compound & space group & case & functional & remark & ΔE_sub [eV] \\
\hline
TiPdGe & P31m & Ru substituting for Pd, 1 in 9 & r2SCAN+SOC & doubtful: it includes the strain energy of another functional's geometry & 0.2 \\
CuC₂N₃ & Cmcm & point defect Sn_Cu, 1 of 6 replaced & PET-OMat-S+D3(BJ) (machine-learned potential) & - & 0.8 \\
SrAg2SnS3Se & P1 & In substituting for Sn, 1 in 4 & PBEsol & - & -0.4 \\
ZrPbO₃ & Imma & point defect Au_Pb, 1 of 8 replaced & BEEF-vdW & doubtful: it includes the strain energy of another functional's geometry & 4.2 \\
Al₃Pt₂Y & P3̄m1 & point defect Zn_Al, 1 of 27 replaced & TM & doubtful: it includes the strain energy of another functional's geometry & 0.4 \\
Mo₃WSe₆Te₂ & Pmm2 & point defect Br_Te, 1 of 4 replaced & r2SCAN+rVV10 & doubtful: it includes the strain energy of another functional's geometry & 0.3 \\
VNiP & P-62m & Se substituting for P (3-fold site), 1 in 9 & r2SCAN & - & 2.0 \\
LaBaTe₂ & R3̄m & point defect Se_Te, 1 of 14 replaced & vdW-DF & - & -0.6 \\
In5Al2As7 & I-4m2 & Ti substituting for In (site 3 of 3), 1 in 10 & r2SCAN+D3(BJ) & doubtful: it includes the strain energy of another functional's geometry & 0.3 \\
Ta₂O₅ & Cmmm & point defect Pd_Ta, 1 of 8 replaced & LDA & doubtful: it includes the strain energy of another functional's geometry & 11.0 \\
YCaO₂Cl & C2/m & point defect I_Cl, 1 of 6 replaced & TM & doubtful: it includes the strain energy of another functional's geometry & 1.1 \\
anti-CdI2-type Ti₂O & - & point defect W_Ti, 1 of 18 replaced & PBEsol & - & 2.4 \\